- monoclinic SrLa2ZrO6 (P21/c, monoclinic): DFT (PBEsol) electron band mass 1.04 m_e
- orthorhombic HfZr2NbSe8 (Pmm2, orthorhombic): SevenNet-l3i5 (machine-learned potential) lowest zone-center optical phonon frequency (negative if imaginary) -31.37 cm-1